Q: What does r²SCAN+rVV10 give for H2O adsorbed on a full inhibitor layer of isopropanol (bound by iPrOH + OH* → C3H7O* + H2O; 5.0 per nm²) on amorphous HfO2 with 6.7 OH per nm² (1.19 nm² cell) (remark: one patch of a glass that a learned potential made)?
A: The shortest adsorbate–surface O–Hf distance (O of the adsorbate, Hf of the surface) is 2.31 Å, the shortest adsorbate–surface H–O distance (H of the adsorbate, O of the surface) is 1.83 Å and the adsorbate net charge from Bader analysis is 0.01 e.